Simulation summary

potassium arsenide (K2As) in R-3m by r2SCAN+rVV10 → electron mass (in the ab plane) 0.22 m_e, electron mass (along c) 0.44 m_e
AgCl4F in C2/c by r2SCAN+rVV10 → electron mass (along a) 0.65 m_e, electron mass (along b) 3.1 m_e, electron mass (normal to the ab plane) 5.1 m_e
thallium neodymium silver sulfide (TlNdAg2S3) in Pnma by r2SCAN → electron mass (along b) 0.26 m_e, electron mass (along c) 1.4 m_e, electron mass (along a) 2.9 m_e
cesium sodium calcium chloride (Cs2NaCaCl5) in Cmc21 by r2SCAN+rVV10 → electron mass (along a) 0.44 m_e, electron mass (along c) 0.72 m_e, electron mass (along b) 0.96 m_e
lithium titanium vanadium oxide (Li3TiV2O6) in P-1 by r2SCAN+U → electron mass (along a) 0.89 m_e, electron mass (at 14° from the normal to the ac plane) 4.0 m_e, electron mass (at 19° from c) 13 m_e
BaMnSe2O8 in R-3 by r2SCAN+U → electron mass (in the ab plane) 0.50 m_e, electron mass (along c) 0.60 m_e
lithium actinium plutonium oxide (LiAcPuO5) in C2/c by r2SCAN → electron mass (at 2° from [101]) 3.9 m_e, electron mass (along b) 15 m_e, electron mass (at 10° from [10−1]) 34 m_e
sodium samarium actinium telluride (Na2SmAcTe4) in P2/m by r2SCAN+rVV10 → electron mass (at 2° from c) 0.44 m_e, electron mass (along b) 0.45 m_e, electron mass (at 2° from the normal to the bc plane) 0.66 m_e
C2H5N3O4S2 in P212121 by r2SCAN+rVV10 → electron mass (along b) 3.2 m_e, electron mass (along a) 24 m_e, electron mass (along c) 31 m_e
strontium zinc phosphide (SrZn2P2) in I4/mmm by r2SCAN → electron mass (in the ab plane) 0.21 m_e, electron mass (along c) 1.2 m_e
thorium tin oxide (ThSn2O6) in C2/m by r2SCAN → electron mass (at 12° from a) 0.37 m_e, electron mass (along b) 0.42 m_e, electron mass (at 12° from the normal to the ab plane) 0.50 m_e
Pb3Zn3PoO6(PO4)2 in P321 by r2SCAN → electron mass (in the ab plane) 23 m_e, electron mass (along c) 19 m_e